First-principles data

According to PET-OMat-S (machine-learned potential), InGa2Al2P5 (Imm2) (-1.2% biaxial strain in the (010) plane) has a volume of 21.5 Å³/atom.